First-principles data

Formula & Space group & Case & measured & Method & Remark & Surface formation energy [J m⁻²] \\
\hline
Pt2Mo-type VNi2 & Immm & (010) surface, 3.5 Å film & - & PET-OMat-S (machine-learned potential) & - & 2.81 \\
wurtzite indium nitride & - & (11-20) slab, t$_{film}$ = 5.3 Å & - & PW91 & doubtful: it includes the strain energy of another functional's geometry & 1.35 \\
ferroelectric LiNbO3 & R3c & (11-20) surface, 10.4 Å film & - & vdW-DF2 & doubtful: it includes the strain energy of another functional's geometry & 1.06 \\
B$_2$CoFe & Pmc2$_1$, no. 26 & (0 1 0) slab, t$_{film}$ = 11.7 Å & - & MACE-MPA-0 (machine-learned potential) & - & 2.95 \\
AuBiCu & P4/nmm, no. 129 & (1 0 0) slab, t$_{film}$ = 4.2 Å & - & MACE-MPA-0 (machine-learned potential) & - & 0.58 \\
rock salt yttrium monosulfide & Fm-3m, no. 225 & (0 0 1) slab, t$_{film}$ = 16.4 Å & - & DFT-r2SCAN & - & 0.68 \\
Cu (copper) & Fm-3m, no. 225 & (1 1 1) slab, t$_{film}$ = 6.2 Å & Cu (Fm-3m): mean surface energy = 1.725 J/m² (crystal-vapor) & DFT-r2SCAN & doubtful: it includes the strain energy of another functional's geometry & 1.58 \\
fcc cobalt & - & (1 1 1) slab, t$_{film}$ = 8.1 Å & Co (Fm-3m): mean surface energy = 1.95 J/m² (solid at melting point) & SevenNet-l3i5 (machine-learned potential) & - & 1.89 \\